Q: What does r2SCAN give for MnAl4 (I4/m, no. 87)?
A: The modulus of rigidity is 43 GPa and the E is 111 GPa.

Q: What does r2SCAN give for MnCoNiSn (P4/nmm, no. 129)?
A: The modulus of rigidity is 73 GPa and the E is 190 GPa.

Task: estimate the r2SCAN result for Zr4PtGa (I422, no. 97).
Answer: modulus of rigidity 24 GPa and E 68 GPa

Task: estimate the r²SCAN+U result for Er8Mn3Mo5O28 (C2, no. 5).
Answer: modulus of rigidity 83 GPa and E 215 GPa

Task: estimate the r2SCAN result for Ho2Hg3Pb3 (Pmmm, no. 47).
Answer: modulus of rigidity 17 GPa and E 48 GPa

Task: estimate the r2SCAN result for ZnAl2S4 (I-4).
Answer: modulus of rigidity 32 GPa and E 79 GPa

Task: estimate the r2SCAN result for BaGe3O4 (P-62c, no. 190).
Answer: modulus of rigidity 24 GPa and E 61 GPa

Q: What does PBEsol give for Ir3Si (I4/mcm, no. 140)?
A: The modulus of rigidity is 128 GPa and the E is 341 GPa.

Q: What does r2SCAN give for Au2InBi (Pm, no. 6)?
A: The modulus of rigidity is 15 GPa and the E is 43 GPa.

Q: What does r2SCAN give for Zr2As3Se (P4mm)?
A: The modulus of rigidity is 63 GPa and the E is 160 GPa.

Q: What does r2SCAN give for Ba5SrO6 (C2/m, no. 12)?
A: The modulus of rigidity is 39 GPa and the E is 101 GPa.

Task: estimate the r²SCAN+rVV10 result for NaPb4Se5 (Immm, no. 71).
Answer: modulus of rigidity 20 GPa and E 52 GPa

Q: What does r²SCAN+rVV10 give for Cu2GaSe3 (Cc)?
A: The modulus of rigidity is 24 GPa and the E is 65 GPa.

Task: estimate the r²SCAN+rVV10 result for AlGeTe (R-3m, no. 166).
Answer: modulus of rigidity 21 GPa and E 52 GPa

Q: What does r2SCAN give for Pd6CuSn2 (C2/m, no. 12)?
A: The modulus of rigidity is 41 GPa and the E is 113 GPa.

Task: estimate the r2SCAN result for Zr2ReIn (P4/mmm, no. 123).
Answer: modulus of rigidity 66 GPa and E 170 GPa

Task: estimate the r²SCAN+U result for Y3CoO6 (Cmc2_1, no. 36).
Answer: modulus of rigidity 59 GPa and E 156 GPa

Task: estimate the r2SCAN result for CsSmW2O8 (C2/c, no. 15).
Answer: modulus of rigidity 47 GPa and E 121 GPa

Q: What does r2SCAN give for Li3Cu2O4 (C2/m, no. 12)?
A: The modulus of rigidity is 42 GPa and the E is 105 GPa.

Q: What does r²SCAN+U give for NaMgVO4 (Pnma, no. 62)?
A: The modulus of rigidity is 43 GPa and the E is 112 GPa.

Q: What does r2SCAN give for RhAg8 (I4/mmm)?
A: The modulus of rigidity is 32 GPa and the E is 89 GPa.

Q: What does r2SCAN give for Pd6PbTe2 (I4mm, no. 107)?
A: The modulus of rigidity is 29 GPa and the E is 80 GPa.

Q: What does r²SCAN+rVV10 give for β-silver aluminium oxide?
A: The modulus of rigidity is 31 GPa and the E is 87 GPa.

Q: What does r²SCAN+rVV10 give for AgUF6 (P42/mcm)?
A: The modulus of rigidity is 7 GPa and the E is 19 GPa.